DFT results

PbHgSSe (P3m1) by PBEsol => conduction-band effective mass 0.10 m_0
NaAuC2N2 (R-3) by LAK (remark: doubtful) => hole eff. mass (directional harmonic avg.) 0.475 m_0